Calculated properties

r²SCAN gives AuPd<sub>2</sub> in #139 a DOS within ~0.2 eV of E<sub>F</sub> of 1.266 states/eV per atom and an average Fermi velocity of 3.045 10⁵ m/s.
r²SCAN predicts that Ca3AuN in Pm-3m (+2.4% strain applied along the [001] axis) has a DOS within ~0.2 eV of E<sub>F</sub> of 0.506 states/eV per atom, a ΔE vs. the undeformed cell of 4.038 meV per atom and a uniaxial stress (+ tensile, − compressive) of 2.308 GPa.
TM predicts that MoAgNi<sub>2</sub> in #139 has a DOS within ~0.2 eV of E<sub>F</sub> of 1.049 states/eV per atom and an average Fermi velocity of 2.087 10⁵ m/s.
r²SCAN+rVV10 predicts that Ca<sub>2</sub>RhNiZn in #44 (pressurized to 9 GPa) has a DOS within ~0.2 eV of E<sub>F</sub> of 0.379 states/eV per atom.
r²SCAN+rVV10 gives AlYGaSn in #47 (remark: doubtful) a DOS within ~0.2 eV of E<sub>F</sub> of 0.291 states/eV per atom.
LDA gives V<sub>2</sub>CSn in #194 (using the V<sub>2</sub>CGe cell parameters) a DOS within ~0.2 eV of E<sub>F</sub> of 0.612 states/eV per atom.
r²SCAN+rVV10 gives TiNbNi<sub>2</sub>Zn<sub>2</sub> in #164 (under uniaxial strain of -2% in the [1-100] direction) a DOS within ~0.2 eV of E<sub>F</sub> of 0.411 states/eV per atom, a ΔE vs. the undeformed cell of 4.381 meV per atom and a uniaxial stress (+ tensile, − compressive) of -5.322 GPa.
r²SCAN-L predicts that Cu<sub>2</sub>SnTe<sub>3</sub> in #44 (under biaxial strain of +1.6% in the (001) plane) has a DOS within ~0.2 eV of E<sub>F</sub> of 0.120 states/eV per atom.